We ran MACE-MPA-0 (machine-learned potential) on Ta5Zr2C7 (space group C2/m, No. 12) (under uniaxial strain of -1.6% in the [001] direction) and found that its volume is 11.5 Å³/atom.
When NbTa2N3 (space group P-6, No. 174) is calculated with PET-MAD-S 1.6 (machine-learned potential), the formation energy is -1.30 eV/atom.
We ran optB88-vdW on ordered Ba0.5Sr0.5TiO3 (space group P4/mmm, No. 123) (remark: doubtful: the cells may differ in a second way, such as a distortion that only some of them made, so their differences needn't come from the stated change) and found that its energy relative to the Pmm2 order is 5.956 meV/atom.
When Si5C3 (space group Pm, No. 6) (under uniaxial strain of +1% in the [100] direction) is calculated with GFN1-xTB (tight binding), the volume is 13.8 Å³/atom.